Computed values

Cu in place of Al at the Al3Sc(111)/2L graphene coincidence interface, most favourable site, one solute atom every 0.87 nm², surface cells coinciding 3:16, rotation angle 30°, graphene strained 1.8%/1.8% by r2SCAN+rVV10 (remark: an idealized interface, with no sites tried inside the graphene) => shortest Cu-Al distance from the solute 2.79 Å, shortest Cu-Sc distance from the solute 2.91 Å, Bader charge of the Cu solute -0.95 e, Voronoi volume of the Cu solute 16.5 Å³